Calculated properties

orthorhombic ordered Mg0.5Zn0.5O in Pmmn, no. 59 / DFT-PBE (remark: without LO-TO splitting) / maximum zone-center phonon frequency (no LO-TO splitting): 593 1/cm
InAl3O6 in R3, -0.75% biaxial strain in the (10-10) plane / MACE-MPA-0 (machine-learned potential) / volume: 9.6 Å³/atom